Computed values

compound & symmetry & system & method & remark & result \\
\hline
amorphous Si2N2O slab bearing NH2 (1.7 nm⁻²), OH (3.4 nm⁻²) and NH (3.4 nm⁻²) & - & reaction O-H* + PH3 → O-PH2* + H2, 1.18 nm² slab cell, gas phase at 10 Pa & transition-state theory on optB88-vdW//r²SCAN+rVV10 & r2SCAN+rVV10 missed its lab check on sticking probabilities; its edge-sharing tetrahedra may be unusually reactive; one patch of a glass that a learned potential made; the slab has a lower form; with estimated vibrations & base-10 logarithm of the per-site net rate in s⁻¹ at 150 °C, assuming no competing reactions -25.9; base-10 logarithm of the per-site net rate in s⁻¹ at 250 °C, assuming no competing reactions -20.7; base-10 logarithm of the per-site net rate in s⁻¹ at 350 °C, assuming no competing reactions -17.2; base-10 logarithm of the per-site net rate in s⁻¹ at 450 °C, assuming no competing reactions -14.6 \\
gaseous tetrakis(ethylmethylamido)zirconium (Zr(NEtMe)4) & - & N atom (bonded to 2 C and Zr; one of 4 alike), isolated gas-phase molecule & r²SCAN+rVV10 & - & bond distance R(N–C) 1.45 Å; bond distance R(N–Zr) 2.05 Å \\
4H-silicon carbide & P63mc & N_i-O_i complex, 4H polytype, charge +1, Cs symmetry, local vibrational mode: the 3rd highest of 5 found about its light atoms, shared by the defect's N and O & r²SCAN & - & harmonic vibrational frequency 1019 cm-1; harmonic vibrational frequency with the defect's ¹⁴N replaced by ¹⁵N 1012 cm-1; harmonic vibrational frequency with ¹⁸O substituted for ¹⁶O at the defect O atom 1002 cm-1 \\
reaction NH3* + I* → NH2* + HI* on the Al/Ni-terminated NiAl(110) surface & - & - & harmonic transition-state theory on rev-vdW-DF2 & this method missed its lab check on barriers & log10 of the forward rate coefficient in s⁻¹ per surface site at 200 °C, for unit coverages of the reactants -7.4; log10 of the forward rate coefficient in s⁻¹ per surface site at 300 °C, for unit coverages of the reactants -4.1; log10 of the forward rate coefficient in s⁻¹ per surface site at 400 °C, for unit coverages of the reactants -1.7; log10 of the reverse rate coefficient in s⁻¹ per surface site at 300 °C, for unit coverages of the reacting species 8.9 \\